First-principles data

## first transition structure for solution-phase (water) scission of the Mo–N linkage of MoO₂(OH)–NHMoO₂OH, a cluster model of an oxidised molybdenum nitride surface, by HCl, 3 further explicit waters, etchant at 1 mol/L, its parts already together, a path on which the metal first binds the new group; at this point: Mo-Cl forms
ωB97M-V/SMD//B3LYP-D4 results
Wiberg bond index of the Mo–N bond to the leaving group: 0.60
IAO charge on the central Mo atom: 1.90 e
IAO partial charge of the leaving nitrogen atom: -0.93 e
Wiberg bond index of the forming Mo–Cl bond: 0.04

## first intermediate in the aqueous cleavage of the Mo-N bond of MoO2(OH)-NHMoO2OH (a cluster model of the oxidised surface of a nitride of Mo) by H2O2 (keeping its O-O bond), 3 further explicit waters, etchant at 1 mol/L, a path on which the metal first binds the new group; at this point: with the bond whole and a new group other than water on the metal
ωB97M-V/SMD//B3LYP-D4 results
Wiberg bond index of the Mo–N bond to the leaving group: 0.42
IAO charge on the central Mo atom: 1.85 e
IAO partial charge of the leaving nitrogen atom: -0.94 e